First-principles data

compound; space group; case; functional; result
CoIr3; Pm-3m; +2.4% biaxial strain in the (001) plane, other dimensions held; r2SCAN; "mean NN distance 2.696 Å; min. Ir–1NN distance 2.696 Å; largest Ir–ligand distance in the first coordination shell 2.728 Å"
Cr3GaHfSe8; R3m; spins 120° order; PBEsol; mean NN distance 2.463 Å
K2Cs4SbP; P-6m2, hexagonal; uniaxially strained by +2% along [0001], zero transverse strain; HSE06; "mean NN distance 3.686 Å; min. Cs–1NN distance 3.791 Å; largest Cs–ligand distance in the first coordination shell 4.121 Å"
W-Mo-Ni compound WMo2Ni; R-3m, rhombohedral; in the NbMo2Ni lattice; r2SCAN; "mean NN distance 2.700 Å; average of the 12 shortest interatomic distances from the W site 2.853 Å"
alpha-Bi; -; strained +0.75% in shear between [1-100] and [11-20]; r2SCAN; "mean NN distance 3.072 Å; min. Bi–1NN distance 3.072 Å; largest Bi–ligand distance in the first coordination shell 3.640 Å"
aluminum gallium telluride (AlGaTe2); Cm, monoclinic; (001) biaxial strain, ε∥ = +3%, ε⊥ = 0; HSE06+D3; "mean NN distance 2.582 Å; min. Ga–1NN distance 2.482 Å; largest Ga–ligand distance in the first coordination shell 2.743 Å"
Ga7As6Sb; R3m, rhombohedral; (0001) biaxial strain, ε∥ = +3%, ε⊥ = 0; r2SCAN; "mean NN distance 2.489 Å; min. As–1NN distance 2.468 Å; largest As–ligand distance in the first coordination shell 2.535 Å"
rubidium mercury gallium telluride (RbHg2GaTe4); I222, orthorhombic; in the RbHg2InTe4 lattice; r2SCAN; "mean NN distance 2.823 Å; average of the 4 shortest interatomic distances from the Ga site 2.657 Å"
V-Cu-Au compound V10CuAu; C2/m, monoclinic; strained +3% in shear between [010] and [100]; r2SCAN; "mean NN distance 2.484 Å; min. Au–1NN distance 2.616 Å; largest Au–ligand distance in the first coordination shell 3.032 Å"
tetragonal WO3; P4/nmm, tetragonal; strained +6.75% in shear between [100] and [001]; HSE06; "mean NN distance 1.815 Å; min. W–1NN distance 1.738 Å; largest W–ligand distance in the first coordination shell 1.894 Å"
TiCo4Ga3; Pmmm; on the lattice of MnCo4Ga3; r2SCAN; "mean NN distance 2.477 Å; average of the 8 shortest interatomic distances from the Ti site 2.477 Å"
cerium silicide (CeSi2); I41/amd, tetragonal; in the PuSi2 lattice; PBEsol; "mean NN distance 2.537 Å; average of the 12 shortest interatomic distances from the Ce site 3.030 Å"
CH6BF4N3; R3m; at 1 GPa; HSE06+D3; "mean NN distance 1.159 Å; min. B–1NN distance 1.384 Å; largest B–ligand distance in the first coordination shell 1.407 Å"
lanthanum nickel nitride (La3Ni2N6); I4/mmm, tetragonal; in the La3Ni2O6 lattice; r2SCAN; "mean NN distance 2.180 Å; average distance from the N site to its first coordination shell 2.187 Å"
V-Au compound V2Au3; I4/mmm, tetragonal; in the Nb2Au3 lattice; r2SCAN; "mean NN distance 2.813 Å; average of the 12 shortest interatomic distances from the V site 2.856 Å"
PbGe3Se2Te2; Fmm2; on the lattice of Sn3PbSe2Te2; r2SCAN; "mean NN distance 2.778 Å; average of the 6 shortest interatomic distances from the Ge site 3.184 Å"
Mn-Fe compound MnFe7; I4/mmm, tetragonal; strained +3.6% in shear between [100] and [001]; PBEsol; "mean NN distance 2.366 Å; min. Fe–1NN distance 2.363 Å; largest Fe–ligand distance in the first coordination shell 2.464 Å"
zirconium sulfide (ZrS3); Cmcm, orthorhombic; uniaxially strained by +1.5% along [001], zero transverse strain; HSE06+D3; "mean NN distance 2.326 Å; min. Zr–1NN distance 2.605 Å; largest Zr–ligand distance in the first coordination shell 2.716 Å"
α-GeTe; -; strained +4.5% in shear between [1-100] and [11-20]; HSE06; "mean NN distance 2.791 Å; min. Ge–1NN distance 2.791 Å; largest Ge–ligand distance in the first coordination shell 3.299 Å"
mercury technetium fluoride (HgTcF6); C2/m, monoclinic; strained +3.38% in shear between [001] and [010]; r2SCAN+D3(BJ); "mean NN distance 1.961 Å; min. F–1NN distance 1.856 Å; largest F–ligand distance in the first coordination shell 1.948 Å"
Hg6S5Te; C2, monoclinic; in the Cd6S5Te lattice; r2SCAN; "mean NN distance 2.560 Å; average of the 4 shortest interatomic distances from the Hg site 2.596 Å"
zirconium titanium carbide (Zr2Ti2C3); C2/m, monoclinic; strained +4.5% in shear between [001] and [010]; r2SCAN; "mean NN distance 2.165 Å; min. Zr–1NN distance 2.291 Å; largest Zr–ligand distance in the first coordination shell 2.426 Å"
nickel platinum telluride (NiPtTe10); C2/m, monoclinic; (001) biaxial strain, ε∥ = +2%, ε⊥ = 0; r2SCAN; "mean NN distance 2.728 Å; min. Ni–1NN distance 2.603 Å; largest Ni–ligand distance in the first coordination shell 2.676 Å"
In3Sc3Sb2Se4; P-1, triclinic; in the Sc3In3Sb2Te4 lattice; r2SCAN; "mean NN distance 2.803 Å; average of the 6 shortest interatomic distances from the Se site 3.098 Å"
Ta-Nb-Rh compound Ta3Nb2Rh; P4/mmm, tetragonal; (001) biaxial strain, ε∥ = +1.5%, ε⊥ = 0; r2SCAN; "mean NN distance 2.841 Å; min. Nb–1NN distance 2.857 Å; largest Nb–ligand distance in the first coordination shell 3.317 Å"
Al2PSb; I-42d, tetragonal; uniaxially strained by -2.4% along [100], zero transverse strain; HSE06; "mean NN distance 2.436 Å; min. P–1NN distance 2.371 Å; largest P–ligand distance in the first coordination shell 2.374 Å"
Ba2Cd2AsSbF2; P4mm; on the lattice of Ba2Zn2AsSbF2; PBEsol; "mean NN distance 2.677 Å; average of the 8 shortest interatomic distances from the Cd site 2.918 Å"
Co2PdSi2; P4/mbm; +2.4% biaxial strain in the (100) plane, other dimensions held; r2SCAN; "mean NN distance 2.394 Å; min. Si–1NN distance 2.361 Å; largest Si–ligand distance in the first coordination shell 2.859 Å"
GeBiSbTe4; -; sheet, +1.2% biaxial strain in its plane; HSE06; "mean NN distance 2.939 Å; thickness between the outermost atoms 11.12 Å; min. Bi–1NN distance 3.090 Å; largest Bi–ligand distance in the first coordination shell 3.185 Å"
gallium palladium manganese nitride (GaPdMn2N); P4/mmm, tetragonal; in the FePdMn2N lattice; PBEsol; "mean NN distance 2.061 Å; average of the 2 shortest interatomic distances from the Ga site 1.878 Å"
niobium molybdenum oxide (Nb2MoO8); C2/m, monoclinic; in the V2MoO8 lattice; r2SCAN; "mean NN distance 1.827 Å; average of the 5 shortest interatomic distances from the Nb site 1.904 Å"
HfRuGa2; Cmcm; on the lattice of HfCoGa2; r2SCAN; "mean NN distance 2.530 Å; average of the 9 shortest interatomic distances from the Ru site 2.579 Å"